First-principles data

At the HISS level, the oxygen-vacancy–chlorine complex near the interface of a-SiO2-capped β-Ga2O3(-201) (1.0 Å into the β-Ga2O3 from interface 1) (remark: one site in one model; not checked against measurements) shows a binding energy of Cl relative to a free Cl atom (positive if bound), charge state +1 before and after binding of 4.27 eV, a binding energy of Cl relative to a free Cl atom (positive if bound), charge state 0 before and after binding of 2.40 eV, a binding energy (positive if bound) relative to a free Cl atom (Fermi level at the VBM of β-Ga2O3) of 0.98 eV, a binding energy (positive if bound) relative to a free Cl atom (Fermi level at mid-gap of β-Ga2O3) of 3.65 eV and a binding energy (positive if bound) relative to a free Cl atom (Fermi level at the CBM of β-Ga2O3) of 2.47 eV.
According to HSE06, a Si dangling bond (backed by three Si) with added Cl near the interface of SiO2 on Si0.75Ge0.25(001) strained to Si (0.8 Å into the Si0.75Ge0.25 from interface 2) (remark: one site in one model; the site was built around H, so may be tight; a lower structure may be missing; not checked against measurements) has a binding energy of Cl relative to a free Cl atom (positive if bound), charge state 0 before and after binding of 3.29 eV, a Cl binding energy Eb (free-atom reference, EF at the Si0.75Ge0.25 VBM, positive = bound) of 3.29 eV, an energy cost of removing the bound Cl as a free atom with EF at mid-gap of Si0.75Ge0.25 of 3.29 eV and a binding energy relative to an isolated Cl atom with the Fermi level at the conduction band minimum of Si0.75Ge0.25 (positive = bound) of 3.05 eV.
At the HSE06 level, the nitrogen vacancy with an added chlorine atom near the interface of Al2SiO5 deposited on GaN(0001) (1.5 Å into the GaN from interface 1, the Ga face, (0001), of GaN against Al2SiO5) (remark: one site in one model; the defect moves or rebonds away from this site; includes a wider rearrangement of the stack; not checked against measurements) shows a binding energy of Cl relative to a free Cl atom (positive if bound), charge state +2 before and after binding of 1.95 eV, a Cl binding energy Eb (free-atom reference, EF at the GaN VBM, positive = bound) of -0.73 eV and an energy cost of removing the bound Cl as a free atom with EF at mid-gap of GaN of 0.87 eV.
At the HSE06+D3(BJ) level, the sulfur-vacancy–chlorine complex near the interface of amorphous-SiO2-capped monolayer MoS2 (1.5 Å into the monolayer MoS2 from interface 1) (remark: one site in one model; a broken-symmetry spin state; not checked against measurements) shows a binding energy of Cl relative to a free Cl atom (positive if bound), charge state -1 before and after binding of 3.02 eV and an atomic Cl binding energy (positive if bound), EF at the CBM of single-layer MoS2 of 3.02 eV.